{"formula": "CaO₄Sc₂", "sg": "Cmcm", "case": "In-on-Ca substitution (In_Ca), 1 of 6 replaced", "xc": "HSE06", "substitution energy [eV]": 5.8}
{"formula": "CsNaTiO3", "sg": "Cmcm", "case": "S substituting for O (6-fold site), 1 in 18", "xc": "LDA", "remark": "doubtful: it includes the strain energy of another functional's geometry", "substitution energy [eV]": 3.8}
{"formula": "rock-salt SnTe", "sg": "Fm-3m", "case": "Pt substituting for Sn, 1 in 16", "xc": "PBEsol", "remark": "doubtful", "substitution energy [eV]": 1.3}
{"formula": "pyrite-type SnO2", "sg": "Pa-3", "case": "Lu substituting for Sn, 1 in 8", "xc": "SevenNet-l3i5+D3(BJ) (machine-learned potential)", "substitution energy [eV]": -4.0}
{"formula": "NpNi2Si2", "sg": "I4/mmm", "case": "Pb substituting for Si, 1 in 16", "xc": "PBEsol", "remark": "doubtful", "substitution energy [eV]": 2.6}
{"formula": "Co₂P", "sg": "P-62m", "case": "Au-on-Co substitution (Au_Co) (4-fold site), 1 of 18 replaced", "xc": "rMS-RPBEl", "remark": "doubtful: it includes the strain energy of another functional's geometry", "substitution energy [eV]": 2.1}
{"formula": "Zr2RuPt3Si4", "sg": "P-4m2", "case": "Ta substituting for Zr, 1 in 8", "xc": "HSE06", "substitution energy [eV]": 1.8}
{"formula": "monoclinic Gd2O3", "sg": "C2/m", "case": "Ta substituting for Gd (site 1 of 3), 1 in 12", "xc": "MACE-MPA-0 (machine-learned potential)", "substitution energy [eV]": 3.3}
{"formula": "Cd₄S₃Se", "sg": "R3m", "case": "Hg-on-Cd substitution (Hg_Cd) (site 1 of 8), 1 of 24 replaced", "xc": "PBEsol", "substitution energy [eV]": 0.9}
{"formula": "YPdTl", "sg": "P31m", "case": "Sn substituting for Tl, 1 in 9", "xc": "SOGGA", "remark": "doubtful: it includes the strain energy of another functional's geometry", "substitution energy [eV]": -1.0}
{"formula": "AlAsInSb", "sg": "R3m", "case": "Te-on-Sb substitution (Te_Sb) (next to 1 Al and 3 In), 1 of 8 replaced", "xc": "r²SCAN-L", "remark": "doubtful: it includes the strain energy of another functional's geometry", "substitution energy [eV]": 0.1}
{"formula": "Rh₃Sc₂Y", "sg": "P4/mmm", "case": "Au-on-Rh substitution (Au_Rh) (13-fold site), 1 of 12 replaced", "xc": "vdW-DF3-opt2", "remark": "doubtful: it includes the strain energy of another functional's geometry", "substitution energy [eV]": 0.4}
{"formula": "NaInSb", "sg": "P1", "case": "Te substituting for Sb (8-fold site), 1 in 12", "xc": "SevenNet-l3i5+D3(BJ) (machine-learned potential)", "remark": "doubtful", "substitution energy [eV]": -0.8}
{"formula": "SrMg2CrN4", "sg": "Pmn21", "case": "P substituting for N (site 1 of 3), 1 in 16", "xc": "PBEsol", "substitution energy [eV]": 1.1}
{"formula": "CdO₅Zn₄", "sg": "I-4m2", "case": "Hg-on-Zn substitution (Hg_Zn) (site 1 of 2), 1 of 20 replaced", "xc": "r²SCAN+rVV10", "substitution energy [eV]": 3.0}
{"formula": "CoCuSn₄", "sg": "P4/mmm", "case": "Ni-on-Cu substitution (Ni_Cu), 1 of 4 replaced", "xc": "LDA", "remark": "doubtful: it includes the strain energy of another functional's geometry", "substitution energy [eV]": -0.8}